Computed values

PBEsol gives trigonal MgLaNi2Ga2 in #164 a basal-plane ρλ of 12.04 10⁻¹⁶ Ω m², a bulk resistivity × MFP, c direction of 22.70 10⁻¹⁶ Ω m², a Poisson's ratio (Hill) of 0.310, a polycrystalline longitudinal sound velocity of 4.674 km s⁻¹, a S-wave velocity of the polycrystalline material of 2.452 km s⁻¹ and an elastic Debye temperature θD of 314.0 K.
PBEsol predicts that tetragonal SrAgZnGa2 in #119 has a basal-plane ρλ of 12.00 10⁻¹⁶ Ω m², a bulk resistivity × MFP, c direction of 11.25 10⁻¹⁶ Ω m², a Poisson's ratio (Hill) of 0.312, a polycrystalline longitudinal sound velocity of 3.880 km s⁻¹, a S-wave velocity of the polycrystalline material of 2.028 km s⁻¹ and an elastic Debye temperature θD of 246.9 K.